At the HSE06 level, B_{Si}-Hᵢ in α-quartz silica in P3₂21 (remark: B_Si–H_i(-2) is lower with its parts further apart; the host may rearrange around B_Si–H_i(-2)) shows an E_bind for B_{Si}⁻ + Hᵢ⁻ ⇌ (B_{Si}-Hᵢ)²⁻ (positive = bound) of -1.22 eV. According to HSE06, C_{N}-Mn_{Ga} in GaN (gallium nitride) has an E_bind for C_{N}⁰ + Mn_{Ga}⁺ ⇌ (C_{N}-Mn_{Ga})⁺ (positive = bound) of 1.70 eV, an E_bind for C_{N}⁻ + Mn_{Ga}⁺ ⇌ (C_{N}-Mn_{Ga})⁰ (positive = bound) of 1.27 eV, an E_bind for C_{N}⁻ + Mn_{Ga}⁰ ⇌ (C_{N}-Mn_{Ga})⁻ (positive = bound) of 0.48 eV and an E_bind for C_{N}⁻ + Mn_{Ga}⁻ ⇌ (C_{N}-Mn_{Ga})²⁻ (positive = bound) of -0.96 eV. According to HSE06, Va_{Ca}-Va_{Ca} in cubic CaF₂ (calcium fluoride) in Fm3̄m (remark: v_Ca–v_Ca(-4) may not be converged) has an E_bind for Va_{Ca}²⁻ + Va_{Ca}²⁻ ⇌ (Va_{Ca}-Va_{Ca})⁴⁻ (positive = bound) of -2.21 eV. According to HSE06, Al_{Hf}-Ga_{Hf} in monoclinic HfZrO₄ (HZO) in Pc (alloy in an ordered configuration) (remark: some electrons of Al_Hf–Ga_Hf(-4) may be the host's own; Al_Hf–Ga_Hf(-4) may not be converged; some electrons of Ga_Hf(-3) may be the host's own; the host may rearrange around Ga_Hf(-3)) has an E_bind for n-type limit, EF = Ec (positive = bound) of 0.26 eV. According to PBE0, F_{O}-Mg_{Hf} in baddeleyite-type hafnium oxide has an E_bind for F_{O}⁺ + Mg_{Hf}²⁻ ⇌ (F_{O}-Mg_{Hf})⁻ (positive = bound) of 1.04 eV. According to r2SCAN, Cl_{O}-Si_{Zr} in monoclinic zirconia in P2₁/c (remark: some electrons of Si_Zr(-2) may be the host's own) has an E_bind for Cl_{O}⁺ + Si_{Zr}²⁻ ⇌ (Cl_{O}-Si_{Zr})⁻ (positive = bound) of 1.44 eV. According to HSE06, Zr_{Sc}-Va_{Sc} in bixbyite scandium oxide (remark: the host may rearrange around Zr_Sc–v_Sc(+2); the host may rearrange around v_Sc(+2); a lower state of v_Sc(+2) may be missing) has an E_bind for Fermi level at the host's own trapped hole's level (positive = bound) of -0.33 eV. At the HSE06 level, Hᵢ-Hᵢ in AlN (aluminum nitride) shows an E_bind for p-type limit, EF = Ev (positive = bound) of -0.28 eV, an E_bind for EF = Ev + Eg/2 (positive = bound) of 0.73 eV, an E_bind for n-type limit, EF = Ec (positive = bound) of -0.36 eV and an E_bind for neutral defects (positive = bound) of 3.28 eV. At the r2SCAN level, Cl_{O}-Oᵢ in alpha-alumina in R3̄c shows an E_bind for Cl_{O}⁺ + Oᵢ⁺ ⇌ (Cl_{O}-Oᵢ)²⁺ (positive = bound) of 0.05 eV, an E_bind for Cl_{O}⁺ + Oᵢ⁰ ⇌ (Cl_{O}-Oᵢ)⁺ (positive = bound) of 0.40 eV and an E_bind for Cl_{O}⁺ + Oᵢ²⁻ ⇌ (Cl_{O}-Oᵢ)⁻ (positive = bound) of 1.33 eV. At the r2SCAN level, Ge_{In}-Zn_{In} in bixbyite indium oxide shows an E_bind for Ge_{In}⁺ + Zn_{In}⁰ ⇌ (Ge_{In}-Zn_{In})⁺ (positive = bound) of 0.15 eV and an E_bind for Ge_{In}⁺ + Zn_{In}⁻ ⇌ (Ge_{In}-Zn_{In})⁰ (positive = bound) of 0.48 eV. According to PBE0, C_{O}-Gaᵢ in beta-gallium oxide (remark: C_O–Ga_i(+6) may not be converged) has an E_bind for C_{O}³⁺ + Gaᵢ³⁺ ⇌ (C_{O}-Gaᵢ)⁶⁺ (positive = bound) of -1.57 eV. At the HSE06 level, Ge_{C}-Hᵢ in cubic diamond (carbon) (remark: Ge_C–H_i(0) is lower with its parts further apart) shows an E_bind for Ge_{C}⁰ + Hᵢ⁰ ⇌ (Ge_{C}-Hᵢ)⁰ (positive = bound) of -0.37 eV.